Calculated properties

When [Co(H3SiO4)(H2O)5]⁺(aq) = [Co(H3SiO4)(OH)(H2O)4](aq) + H⁺(aq) (ligand, in any protonation state: silicate) is calculated with PBE0-D3(BJ)/SMD//B3LYP-D4 with no outer waters and a literature proton hydration energy (remark: the same calculation in ωB97M-V/SMD missed its lab check; the method's mean absolute error on like measurements is 4.1 log units), the acid dissociation exponent at 25 °C is 11.3.